Computed values

Q: What does DFT-r2SCAN give for Ba2Pd12P7 [P-3]?
A: The field gradient Vzz (Ba) is 1.85 ×10²¹ V/m², the field gradient's asymmetry (Ba) is 0.00, the quadrupole coupling size (Ba) is 10.5 MHz and the highest NQR line (Ba) is 5.27 MHz.

Task: estimate the DFT-r2SCAN result for Ca5Ag4Ga [P4/mmm].
Answer: absorption of a small sphere in water (400 to 700 nm) 41 μm²/μm³ and absorption of a small sphere in water (700 to 1350 nm) 6.0 μm²/μm³

Q: What does r2SCAN+rVV10 shifted to the HSE06 gap give for Y6RuI10 [P-1]?
A: The refractive index at long wavelengths is 2.65, the electronic permittivity is 7.03, the refractive index at 589 nm is 2.57, the birefringence at long wavelengths is 0.291, the birefringence at 589 nm is 0.514 and the onset of direct absorption at 1 per μm is 0.75 eV.

Task: estimate the DFT-r2SCAN result for Au14InSn [P4/mmm].
Answer: formation energy 0.0 eV per atom

Q: What does r2SCAN shifted to the HSE06 gap give for Cs2AmF8 [I4/mmm]?
A: The theoretical onset above band gap is 0.16 eV, the onset of direct absorption at 10 per μm is 2.83 eV, the direct absorption at 589 nm is 0.00 per μm and the efficiency of an ideal solar cell 0.5 μm thick by direct absorption is 8.1 %.

Q: What does DFT-r2SCAN give for CoRu3As8 [P2/m]?
A: The interband ε2 (3 eV) is 20 and the interband ε2 (5 eV) is 16.

Q: What does DFT-r2SCAN give for MnCoZn4 [C2/m]?
A: The nearest neighbours (Zn–Zn) is 2.41 Å and the nearest neighbours (Mn–Co) is 2.62 Å.

Task: estimate the DFT-r2SCAN result for TlAcF4 [I41/amd].
Answer: theoretical band gap 5.0 eV

Task: estimate the DFT-r2SCAN result for Rh2PtZn3 [P-3m1].
Answer: unscreened plasma energy of free electrons 6.13 eV, least unscreened plasma energy over polarisations 5.81 eV, lowest plasmon 19.26 eV, plasmonic quality −ε1/ε2 at 633 nm 0.10, sunlight absorbed by an opaque piece 38 % and daylight through a 10 nm film 26 %

Q: What does DFT-r2SCAN give for YPd4CuSn2 [R-3m]?
A: The electrons per atom (filled shells, Y 4d) is 2.0, the band centre from the Fermi level (filled shells, Y 4d) is -2.95 eV, the electrons per atom (filled shells, Pd 4d) is 9.4, the band centre from the Fermi level (filled shells, Pd 4d) is -3.38 eV, the electrons per atom (filled shells, Cu 3d) is 9.8 and the band centre from the Fermi level (filled shells, Cu 3d) is -2.50 eV.

Q: What does r2SCAN+SOC give for ScTaCoRu [P4mm]?
A: The orbital moments (spins along a, Co) is 0.062 μB and the orbital moments (spins along a, Ru) is 0.003 μB.

Q: What does r2SCAN+rVV10 give for Ca2LaCBi [P4/mmm]?
A: The electrons per atom (filled shells, La 5d) is 2.2, the electrons per atom (filled shells, La 4f) is 0.2, the band centre from the Fermi level (filled shells, La 4f) is -1.38 eV, the electrons per atom (filled shells, C 2p) is 3.7, the band centre from the Fermi level (filled shells, C 2p) is -1.61 eV and the electrons per atom (filled shells, Bi 6s) is 1.7.

Q: What does DFT-r2SCAN give for Sc4Pt5Zn [P4/mmm]?
A: The width of hyperbolic range is 0.00 eV and the mean interband ε2 from 800 to 2500 nm is 23.

Task: estimate the DFT-r2SCAN result for ZrTiV4 [I-4m2].
Answer: elastic constant (C11) 145 GPa, elastic constant (C12) 107 GPa, elastic constant (C13) 90.8 GPa, elastic constant (C33) 148 GPa, elastic constant (C44) 10.0 GPa and elastic constant (C66) 5.8 GPa

Q: What does DFT-r2SCAN give for SrLaNi4 [F-43m]?
A: The interband ε2 (0.5 eV) is 32, the interband ε2 (0.75 eV) is 39, the interband ε2 (1 eV) is 66, the interband ε2 (1.25 eV) is 41, the interband ε2 (1.5 eV) is 32 and the interband ε2 (2 eV) is 19.

Task: estimate the r2SCAN+rVV10 result for C26H22CuN4O10 [P-1].
Answer: electrons per atom (filled shells, N 2p) 2.6, band centre from the valence band top (filled shells, N 2p) -6.57 eV, electrons per atom (filled shells, H 1s) 0.6, band centre from the valence band top (filled shells, H 1s) -6.46 eV, electrons per atom (filled shells, Cu 3d) 9.3 and band centre from the valence band top (filled shells, Cu 3d) -2.09 eV